crystal  symmetry  case  method  remark  result
Nb4Zn  Fmmm  on the lattice of Nb4Au  r²SCAN  -  mean distance to the nearest neighbour 2.794 Å; mean distance from the Zn site to its 14 nearest neighbours 2.996 Å
orthorhombic HfS2 (hafnium disulfide)  #29  -  PBEsol  -  formation energy -1.5 eV/atom
hexagonal MnNi5  #189  biaxial ε∥ = -1.5%, (0001) plane  HSE06  doubtful  energy relative to the unstrained cell 5.570 meV/atom; mean in-plane stress, positive in tension -5.199 GPa
cubic BaSrCeFeO6  #216  -  TM  -  formation energy -2.7 eV/atom
Co3Pd  P-6m2  spins ferromagnetic  PBEsol  -  volume 12 Å³/atom
hexagonal Ru9Al  #187  biaxial ε∥ = -0.5%, (11-20) plane  PET-OMat-S (machine-learned potential)  -  volume 14 Å³/atom
orthorhombic CuZn  #59  -  SCAN+rVV10  doubtful  mean Fermi velocity 11.63 10⁵ m/s
orpiment (arsenic trisulfide)  -  -2.4% uniaxial deformation along [001]  rev-vdW-DF2  -  hole mass (harmonic mean over directions) 0.764 m_e; energy relative to the unstrained cell 3.775 meV/atom; uniaxial stress, positive in tension -2.192 GPa
tetragonal Hf5RhRu4  #123  -  r²SCAN  -  volume 17 Å³/atom
cubic Hf3NbN  #221  -  r2SCAN+rVV10  -  volume 17 Å³/atom
rhombohedral Hf5N4  #166  -  PBEsol  -  formation energy -1.7 eV/atom
monoclinic RhCu11  #12  -  PBEsol  -  density of states within about 0.4 eV of the Fermi level 0.396 states/eV per atom; shear modulus (Hill average) 58.42 GPa; Young's modulus (Hill average) 157.9 GPa; Poisson's ratio (Hill average) 0.351; longitudinal speed of sound in a polycrystal 5.152 km/s; transverse speed of sound in a polycrystal 2.466 km/s